Ge3 S1 Se1 Te1 (No. 8) | DFT (PBE) (remark: doubtful: the gap is so narrow that the bands may be crossed or inverted) | theoretical E_g 0.09 eV
fluorite-type Al2Cu (No. 225), (110)-oriented surface, 12.3-Å-thick slab | DFT (PBE) | theoretical E_g 0.00 eV [experiment: bulk Al2Cu (Al2Cu type, I4/mcm): band gap 0 eV (a metal, no gap)]
Bi2 Ca2 O1 Sr2 (No. 44), (100)-oriented surface, 12.0-Å-thick slab | PBE+D3 | theoretical E_g 0.00 eV
CuPt-ordered In0.5Al0.5P, (11-20)-oriented surface, 8.1-Å-thick slab | DFT (PBE) | theoretical E_g 1.52 eV [experiment: In0.5Al0.5P (alloy, F-43m): smallest direct gap 2.61 eV (film, 6e+17 carriers per cm³, p-type cladding layer in laser structure, photoreflectance)]